First-principles data

With LAK on r2SCAN geometries, we obtain for an O atom (bonded to 1 In and 2 Ga; 3.39 Å from the defect) at interstitial H (charge -1; as H on metal; nearest metals In at 1.7 Å, Ga at 1.9 Å, Ga at 2.9 Å, In at 3.4 Å and In at 3.5 Å) in non-crystalline InGaZnO4 (remark: such values missed their lab check; a learned potential made the glass; usually not the lowest form at this charge) a C_Q(¹⁷O) of 5.24 MHz.

With harmonic transition-state theory on optB88-vdW//rev-vdW-DF2, we obtain for RhCl(CO)2* → Rh(CO)2* + Cl* on Rh(111) precovered with 6.0 O/nm² (supercell area of 1.01 nm²) (remark: the same calculation in rev-vdW-DF2 missed its lab check on clean surfaces' barriers; the barrier may be too high, as the path starts above the reactants' lowest state; the layer rearranges into a higher form than its reference, and a lower one may exist; may be too fast, as any rise to the separated fragments isn't counted) a log₁₀ of the forward rate constant kf (s⁻¹) at 200 °C of 5.4, a log₁₀ of the forward rate constant kf (s⁻¹) at 300 °C of 6.7, a log₁₀ of the forward rate constant kf (s⁻¹) at 400 °C of 7.7 and a log10(reaction probability per collision from the gas) at 300 °C, site blocking by the layer ignored of 0.0.

With RPBE//rev-vdW-DF2, we obtain for the reaction MeCpH* → (MeCp)* + H* on Ir(211) (MeCpH: 1-methylcyclopentadiene) an energy barrier for the surface reaction from the adsorbed initial state of 0.79 eV and an apparent activation energy relative to the gas-phase reactant of -1.14 eV.

With r2SCAN-D4//ωB97X-D3(BJ), we obtain for the gas-phase dissociation BF2(OH) → BF(OH) + F (remark: not checked against measurements) a bond dissociation energy (BDE) at 0 K of 7.07 eV.

Calculations on the gas-phase dissociative ionization e⁻ + Ph → C6H4 (SMILES c1ccccc#1) + H⁺ + 2 e⁻ (parent molecule: phenyl radical) with CCSD(T)//ωB97X-D3(BJ) (remark: not checked against measurements) yield a thermochemical threshold at 0 K of 17.06 eV.

Calculations on the reaction [C6H17N2Si]* + RuCp2 → C5H5* + [C6H17N2Si]Ru(C5H5)* (RuCp2 = bis(cyclopentadienyl)ruthenium) at a full inhibitor layer of bis(dimethylamino)dimethylsilane (bound by SiMe2(NMe2)2 → SiC6H17N2* + ½ H2; 1.9 per nm²), less one molecule per cell, on bare (0001) face of ruthenium (1.57 nm² supercell, gas pressure 10 Pa) with transition-state theory on optB88-vdW//r2SCAN+rVV10 (remark: not checked against measurements; from a constrained structure, not a true saddle; with estimated vibrations) yield a log10 of the first-order rate constant for reaction of the adsorbed species, in s⁻¹, at 250 °C of -3.7.

With LDA on r2SCAN+rVV10 geometries, we obtain for the Pt(111)/w-Al0.67Sc0.33N(0001)/Pt(111) capacitor in short circuit (8 cation planes thick, ordered alloy with zigzag chains of the rarer cation, fcc Pt strained to fit the film, abrupt single-domain model, with Mg in place of all the outermost cations at its top interface, polarized away from the top interface) (remark: the same calculation in HSE06 missed its lab check) a conduction-band offset from the electrode Fermi level (P away from the interface) of 1.74 eV, an n-type Schottky barrier with polarisation pointing towards the interface of 1.73 eV, a p-type Schottky barrier with polarisation pointing away from the interface of 0.99 eV and a hole barrier Φh at the interface with positive bound polarization charge of 1.00 eV.

Calculations on C on Al's site next to interstitial H in α-Al2O3 [R-3c] (charge -1, spin 1/2, about C1 symmetry, nucleus: Al with 6 O at 1.83 to 2.02 Å, 2.94 Å from the atom with the most spin) with r2SCAN on HSE06 geometries (remark: this charge is never the stable one; the isotropic part lacks core polarization) yield an a_iso(²⁷Al) of 7.86 MHz and an axial part b of the aluminum-27 hyperfine interaction (A∥ = A_iso + 2b) of 1.04 MHz.

Calculations on the reaction CH3CH2CH3* → CH3CHCH3* + H* on N/Ti-terminated TiN(100) with optB88-vdW//rev-vdW-DF2 (remark: the same calculation in rev-vdW-DF2 missed its lab check) yield an energy barrier for the surface reaction from the adsorbed initial state of 1.52 eV and an apparent activation energy relative to the gas-phase reactant of 1.07 eV.

Calculations on a Ga atom (neighbours O at 1.84, 1.85, 1.89 and 1.99 Å; nearest metal Ga at 2.69 Å; 2.05 Å from the defect) at an O vacancy holding one H (charge 0; as H on metal; the missing O was bonded to 3 Ga; nearest metals Ga at 1.8 Å, Ga at 2.0 Å, Ga at 2.1 Å, Ga at 3.2 Å and Ga at 3.4 Å) in non-crystalline Ga2O3 with LAK on r2SCAN geometries (remark: not checked against measurements; a learned potential made the glass; the isotropic part lacks core polarization; this form is never the stable one in HSE06) yield a Ga-69 isotropic HFCC of 470 MHz, a gallium-69 principal hyperfine value of least magnitude of 438 MHz, a ⁶⁹Ga HFC tensor principal value of intermediate magnitude of 445 MHz and a principal value of A(⁶⁹Ga) with the largest magnitude of 528 MHz.

Calculations on an O atom (bonded to 1 In, 1 Ga and 2 Zn; to 2 In and 2 Zn without the defect; 2.65 Å from the defect) at an O vacancy (charge +2; the missing O was bonded to 1 In, 1 Ga and 1 Zn; nearest metals Zn at 2.2 Å, In at 2.2 Å, Ga at 2.3 Å, Zn at 3.3 Å and In at 3.4 Å) in amorphous 4:2:3 indium-gallium-zinc oxide with r²SCAN (remark: not checked against measurements; a learned potential made the glass; without the cell's charged background, about 0.2 eV higher per unit of positive charge; with the core hole its sign may differ) yield an initial-state O 1s core-level binding energy shift relative to the O average in the defect-free film of 0.76 eV and an O 1s binding energy shift without final-state effects, relative to the same atom in the absence of the defect of 0.71 eV.

With HSE06-D3(BJ), we obtain for the band of the Si-O stretch of OH bonded to Si (mixed with the motion of the slab's own bonds; bend of OH bonded to Si; the higher in wavenumber of 2 such; one mode per cell) on α-cristobalite SiO2(101) with 4.9 single silanols per nm² (1.6 nm² cell) (remark: such values missed their lab check in r2SCAN+rVV10) a wave number (harmonic) of 961 cm⁻¹.

With rev-vdW-DF2//r2SCAN+rVV10, we obtain for EtOH adsorbed on hydroxylated bixbyite Y2O3(111), with 3.1 bridging OH per nm² (coverage 0.52 × 10¹⁴ cm⁻², molecular state) (remark: not checked against measurements; at best metastable, as a reacted form is lower in r2SCAN+rVV10; a bond of the surface opens) an adsorption energy (negative if bound) of -1.11 eV.

With r2SCAN+rVV10, we obtain for wurtzite Al0.67Sc0.33N doped with 8.33% B on the cation sites (film orientation (0001), biaxial strain -1%, one Al28Sc16B4N48 SQS, switching path: uniform, via layered hexagonal) (remark: not checked against measurements) a polarization reversal barrier of 247.1 meV per formula unit and a ΔE between final and initial polarization states, E_final − E_initial, with dopants kept on their original sites of 20.5 meV per formula unit.

With HSE06 (partly with r2SCAN force constants) + T-matrix and Boltzmann transport, we obtain for Ta_i in 3C-carborundum [F-43m, #216] (defects of charge +3, ignoring scattering from mobile carriers) (remark: the same calculation in r2SCAN missed its lab check on dopants that give free carriers; the defect's scattering is probably a little low; may not be converged in the phonon mesh; from a small supercell, whose images affect the defect strongly; rough, as a distortion around the defect is nearly unstable) a concentration of defects at which the phonon thermal conductivity at 300 K falls by 10% of 9.6e+17 cm^-3 and a concentration of defects at which the phonon thermal conductivity at 300 K falls by 50% of 1.6e+19 cm^-3.

With r²SCAN, we obtain for an extra Ru atom in borosilicate glass with four B to 15 Si (in the +3 charge state, mean over the most stable site of each cell) (remark: this method missed its lab check; the glass is a bond-switching model) a minimum interatomic distance to Ru of 2.05 Å.

Calculations on an O atom (bonded to 1 In, 1 Ga and 1 Zn; 3.61 Å from the defect) at an O vacancy (charge +2; the missing O was bonded to 2 In, 1 Ga and 1 Zn; nearest metals In at 2.1 Å, Ga at 2.2 Å, Zn at 2.5 Å, Zn at 3.6 Å and In at 3.6 Å) in amorphous In-Ga-Zn oxide (In:Ga:Zn = 1:3:2) with r²SCAN (remark: not checked against measurements; a learned potential made the glass; without the cell's charged background, about 0.2 eV higher per unit of positive charge; with the core hole its sign may differ) yield an initial-state O 1s core-level binding energy shift relative to the O average in the defect-free film of -0.21 eV and an O 1s binding energy shift without final-state effects, relative to the same atom in the absence of the defect of 0.04 eV.

Calculations on dimethylbis(methylcyclopentadienyl)hafnium adsorbed on a full inhibitor layer of acetylacetone (enol) (bound by Hacac + NH2* → C5H7O2* + NH3; 3.4 per nm²) on amorphous Si3N4 with 4.3 NH2 and 4.3 NH per nm² (1.16 nm² cell) with transition-state theory on ωB97M-V//r2SCAN+rVV10 (remark: not checked against measurements; one patch of a glass that a learned potential made; the slab has a lower form; with estimated vibrations) yield an activation energy for molecular desorption from the Arrhenius equation at 250 °C of 0.77 eV, a 150 °C rate constant for desorption as the intact molecule, as log10(k/s⁻¹) of 9.2, a 250 °C rate constant for desorption as the intact molecule, as log10(k/s⁻¹) of 10.9 and a 350 °C rate constant for desorption as the intact molecule, as log10(k/s⁻¹) of 12.1.

With ωB97X-D3(BJ), we obtain for gaseous HfCpBr2⁻ (singlet, anion of: dibromo(cyclopentadienyl)hafnium) (remark: a ground state's spin is unsure) a minimum Hf–C distance between central atom and ligand of 2.295 Å, a maximum centre-to-ligand Hf–C distance of 2.533 Å, a minimum Hf–Br distance between central atom and ligand of 2.569 Å, a maximum centre-to-ligand Hf–Br distance of 2.579 Å, a bromine–hafnium–bromine angle of 116 deg and a ∠(Br–Hf–Cp)_min of 116 deg.

Calculations on one Cd atom on free-standing graphene with a six-atom hole (one ring) whose 6 rim atoms each carry one H with rev-vdW-DF2 on r2SCAN+rVV10 geometries (remark: the same calculation in r2SCAN+rVV10 missed its lab check) yield an E_bind at the most favourable binding site, free-atom reference, positive when bound of 0.16 eV, a transition-state energy relative to the isolated atom, for passage through the sheet of 2.40 eV, an energy at the most stable site relative to an adatom on the pristine sheet of -0.02 eV and an energy change from an adatom on the pristine sheet to the transition state for crossing the sheet of 2.54 eV.

With HSE06-D3(BJ)//r2SCAN+rVV10, we obtain for the etch reaction ZnCl2(s) + Hacac(g) → ZnCl(acac)(g) + HCl(g) of periodic bulk crystal of ZnCl2 [Pna21] (remark: only r2SCAN+rVV10 has a lab check's verdict) an overall reaction energy per removed atom of 1.75 eV.

With transition-state theory with Eckart tunneling on ωB97M-V//ωB97X-D3(BJ), we obtain for the gas-phase protolysis Pt(MeCp)(CH3)3 + CH3CH(CH3)OH → Pt(CH3CH(CH3)O)(MeCp)(CH3)2 + CH4 (remark: this method missed its lab check on rates) a log10 k at 100 °C (high-pressure limit, k in cm³ molecule⁻¹ s⁻¹) of -41.4, a log10 k at 200 °C (high-pressure limit, k in cm³ molecule⁻¹ s⁻¹) of -36.2, a log10 k at 300 °C (high-pressure limit, k in cm³ molecule⁻¹ s⁻¹) of -32.7 and a log10 k at 400 °C (high-pressure limit, k in cm³ molecule⁻¹ s⁻¹) of -30.3.

Calculations on Ti-site-substituted SrTiO3 in the perovskite structure (1 Hf per 4 f.u.) ((001)-oriented film under +3% biaxial strain, space group P2, pseudocubic setting with a ≤ b) with PBEsol (remark: the same calculation in r2SCAN+rVV10 missed its lab check; for one orientation of the dopants; the cell is polar, so this may be a frozen ferroelectric's response; its symmetry isn't settled; r2SCAN+rVV10 missed a lab check of how strain shifts anatase's soft mode; omits the quantum motion that keeps real SrTiO3 non-polar) yield a frequency of the soft mode polarized along a of 70 cm⁻¹, a b-axis soft-mode frequency of 70 cm⁻¹, a frequency of the c-polarised soft phonon of 14 cm⁻¹, a ratio of the soft-mode dielectric strength to the ionic permittivity along a of 0.22, a fraction of the b-axis ionic permittivity due to the soft mode of 0.22 and a ratio of the soft-mode dielectric strength to the ionic permittivity along c of 0.78.

With PBEsol + Boltzmann transport with a constant mean free path, we obtain for Ca3Ag8 [Im-3m, #229] (at the r2SCAN equilibrium geometry) (remark: not checked against measurements) an orbital contribution to the transverse MR ratio (3-axis avg., B·λ = 100 T·nm) of 6.8 %, an orbital contribution to the transverse MR ratio (3-axis avg., B·λ = 1000 T·nm) of 170 %, an orbital magnetoresistance with field parallel to current (average of three axes, B times mean free path = 100 T nm) of 3.6 % and an orbital magnetoresistance with field parallel to current (average of three axes, B times mean free path = 1000 T nm) of 42 %.